Formula & Case & Method & Remark & Result \\
\hline
methyl-terminated amorphous SiO$_{2}$ with residual OH (2.8 Si-CH$_{3}$ and 1.4 OH per nm²), a model of SiOCH & reaction O-H* + Hf(NMe2)4 → O-Hf(NMe2)3* + HNMe2 (Hf(NMe2)4 = tetrakis(dimethylamido)hafnium), lateral cell area 1.45 nm², under 10 Pa of gas & transition-state theory on r2SCAN+rVV10 & this method missed its lab check on sticking probabilities; an upper limit; no saddle was found; one patch of a glass that a learned potential made; the slab may have a lower form & log10(r$_{net}$ / s⁻¹) per site at 150 °C, competing reactions neglected 4.1; log10(r$_{net}$ / s⁻¹) per site at 250 °C, competing reactions neglected 4.1; log10(r$_{net}$ / s⁻¹) per site at 350 °C, competing reactions neglected 4.0; log10(r$_{net}$ / s⁻¹) per site at 450 °C, competing reactions neglected 4.0 \\
Ru (0001), bare & reaction Ti(NMe2)4 → C8H23N4Ti* + H* (by C-H scission; Ti(NMe2)4 = tetrakis(dimethylamido)titanium) at a full inhibitor layer of bis(dimethylamino)dimethylsilane (bound by SiMe2(NMe2)2 → SiC6H17N2* + ½ H2; 1.9 per nm²), less one molecule per cell,, lateral cell area 1.57 nm², under 10 Pa of gas & transition-state theory on rev-vdW-DF2//r2SCAN+rVV10 & not checked against measurements; assumes that the H is carried off; with estimated vibrations & log10(r$_{net}$ / s⁻¹) per site at 150 °C, competing reactions neglected -0.8; log10(r$_{net}$ / s⁻¹) per site at 250 °C, competing reactions neglected -1.9; log10(r$_{net}$ / s⁻¹) per site at 350 °C, competing reactions neglected -2.7 \\
W (110), bare & reaction HfI4 → HfI3* + I* at a full inhibitor layer of acetylacetone (enol) (bound by Hacac → C5H7O2* + ½ H2; 2.7 per nm²), lateral cell area 1.48 nm², under 10 Pa of gas & transition-state theory on r2SCAN+rVV10 & not checked against measurements; from a constrained structure, not a true saddle; the product can fall back, so it assumes a further step that takes 1 s; with estimated vibrations & log10(r$_{net}$ / s⁻¹) per site at 150 °C, competing reactions neglected -18.3; log10(r$_{net}$ / s⁻¹) per site at 250 °C, competing reactions neglected -17.5; log10(r$_{net}$ / s⁻¹) per site at 350 °C, competing reactions neglected -17.0 \\
amorphous Al2O3 with 7.2 OH per nm² & reaction APTES → C9H22NO3Si* + H* (by N-H scission; APTES = (3-aminopropyl)triethoxysilane), 1.11 nm² cell, gas at 10 Pa & transition-state theory on r2SCAN+rVV10 & this method missed its lab check on sticking probabilities; crowded by its periodic images; one patch of a glass that a learned potential made; the product can fall back, so it assumes a further step that takes 1 s; the slab has a lower form; with estimated vibrations & log10(r$_{net}$ / s⁻¹) per site at 150 °C, competing reactions neglected -15.6; log10(r$_{net}$ / s⁻¹) per site at 250 °C, competing reactions neglected -12.8; log10(r$_{net}$ / s⁻¹) per site at 350 °C, competing reactions neglected -11.1; log10(r$_{net}$ / s⁻¹) per site at 450 °C, competing reactions neglected -11.6 \\
NH$_{2}$/NH-terminated amorphous Si$_{3}$N$_{4}$ (4.3 NH$_{2}$/nm², 4.3 NH/nm²) & reaction N-H* + AlCl3 → N-AlCl2* + HCl, lateral cell area 1.16 nm², under 10 Pa of gas & transition-state theory on HSE06-D3(BJ)//r2SCAN+rVV10 & r2SCAN+rVV10 missed its lab check on sticking probabilities; its edge-sharing tetrahedra may be unusually reactive; one patch of a glass that a learned potential made; the adsorbed by-product has given its proton to another atom; the slab has a lower form & log10(r$_{net}$ / s⁻¹) per site at 150 °C, competing reactions neglected -1.7; log10(r$_{net}$ / s⁻¹) per site at 250 °C, competing reactions neglected 1.2; log10(r$_{net}$ / s⁻¹) per site at 350 °C, competing reactions neglected 3.1; log10(r$_{net}$ / s⁻¹) per site at 450 °C, competing reactions neglected 4.0 \\
a-HfO$_{2}$ (6.7 OH/nm²) & reaction MoCl5 → MoCl4* + Cl* at a full inhibitor layer of ethanol (bound by EtOH + OH* → C2H5O* + H2O; 5.9 per nm²), lateral cell area 1.19 nm², under 10 Pa of gas & transition-state theory on optB88-vdW//r2SCAN+rVV10 & not checked against measurements; a product has no bond to the surface, and might desorb; a surface atom is drawn up, over an unknown barrier; from a constrained structure, not a true saddle; one patch of a glass that a learned potential made; the product can fall back, so it assumes a further step that takes 1 s; with estimated vibrations & log10(r$_{net}$ / s⁻¹) per site at 250 °C, competing reactions neglected -9.2; log10(r$_{net}$ / s⁻¹) per site at 400 °C, competing reactions neglected -7.6; log10(r$_{net}$ / s⁻¹) per site at 550 °C, competing reactions neglected -7.1 \\